{"formula": "orthorhombic CaTiO3", "xc": "r2SCAN+rVV10", "pressure coefficient of the mean refractive index [10⁻³ per GPa]": -1.23, "maximum stress-optic coefficient [per TPa]": 4.70, "highest AO figure of merit for longitudinal acoustic waves [10⁻¹⁵ s³/kg]": 0.57, "maximum Brillouin figure of merit n⁷p²/(ρv) [10⁻⁹ m² s/kg]": 48.5}
{"formula": "CaGe3Se4", "sg": "R3m", "xc": "r2SCAN+rVV10", "pressure coefficient of the mean refractive index [10⁻³ per GPa]": 162.52, "maximum stress-optic coefficient [per TPa]": 399.46, "highest AO figure of merit for longitudinal acoustic waves [10⁻¹⁵ s³/kg]": 2463.53, "maximum Brillouin figure of merit n⁷p²/(ρv) [10⁻⁹ m² s/kg]": 104741}